RPBE+D3 run on K4BePAs in R3m (remark: doubtful: it includes the strain energy of another functional's geometry) finished: heat of formation = -0.40 eV atom⁻¹
WC run on TaVO5 in Pnma (remark: doubtful: it includes the strain energy of another functional's geometry) finished: heat of formation = -2.74 eV atom⁻¹
MACE-MPA-0 (machine-learned potential) run on ZrSnS4 in P2/m, 2D sheet, 1 layer (remark: doubtful: it includes the strain energy of another functional's geometry) finished: heat of formation = -0.89 eV atom⁻¹
PBEsol run on ordered Sn0.5Ge0.5 in F-43m finished: heat of formation = 0.03 eV atom⁻¹
PET-OMat-S (machine-learned potential) run on Pt9GaSn2 in P-3m1 finished: heat of formation = -0.40 eV atom⁻¹
r²SCAN run on wurtzite InAs in P63mc finished: heat of formation = -0.39 eV atom⁻¹ [observed: InAs (F-43m): formation enthalpy = -58.6 kJ/mol (298 K)]
LDA run on Au2ZnSiO4 in P-3m1 (remark: doubtful: it includes the strain energy of another functional's geometry) finished: heat of formation = -1.18 eV atom⁻¹
PET-OMAD-S (machine-learned potential) run on GaP in R-3m finished: heat of formation = -0.28 eV atom⁻¹ [observed: GaP (F-43m): formation enthalpy = -101 kJ/mol, or -0.523 eV/atom]
PBEsol run on Mo4Se5STe2, 2D sheet finished: heat of formation = -0.61 eV atom⁻¹
PBEsol run on PdSe in P63/mmc finished: heat of formation = -0.29 eV atom⁻¹
PBEsol run on In4AsN3 in Pm-3m finished: heat of formation = 0.50 eV atom⁻¹
PBE run on CoCuSi4 in R-3m (remark: doubtful: it includes the strain energy of another functional's geometry) finished: heat of formation = -0.15 eV atom⁻¹
PBEsol run on SrPbNiWO6 in F-43m finished: heat of formation = -1.96 eV atom⁻¹
PET-OMAD-S+D3(BJ) (machine-learned potential) run on GaSc2AlB2N6 in Cm finished: heat of formation = -1.17 eV atom⁻¹
LDA run on ordered NiSe0.5Te0.5 in P4mm finished: heat of formation = -0.24 eV atom⁻¹
PBEsol run on Li2NbBiO6 in R-3 finished: heat of formation = -1.91 eV atom⁻¹
PBEsol run on Ca3Ag3AsP2 in P-6 finished: heat of formation = -0.81 eV atom⁻¹
MS2 run on CSi3 in R3m (remark: doubtful: it includes the strain energy of another functional's geometry) finished: heat of formation = 0.36 eV atom⁻¹
PBEsol run on Cu3TaSeS3 in R3m finished: heat of formation = -0.60 eV atom⁻¹
PBE+D3 run on Al2Ga2AsPSb2 in Pm finished: heat of formation = -0.27 eV atom⁻¹
LDA run on Ge2TeSe in Pmc21 (remark: doubtful: it includes the strain energy of another functional's geometry) finished: heat of formation = -0.09 eV atom⁻¹
r2SCAN+D4 run on InS in P63/mmc (remark: doubtful: it includes the strain energy of another functional's geometry) finished: heat of formation = -0.74 eV atom⁻¹ [observed: InS (Pnnm): formation enthalpy = -140.6 kJ/mol (298 K)]
optB88-vdW run on CoNiGeSi in P21/m (remark: doubtful: it includes the strain energy of another functional's geometry) finished: heat of formation = -0.31 eV atom⁻¹
LDA run on YInN2 in P4/mmm (remark: doubtful: it includes the strain energy of another functional's geometry) finished: heat of formation = -1.05 eV atom⁻¹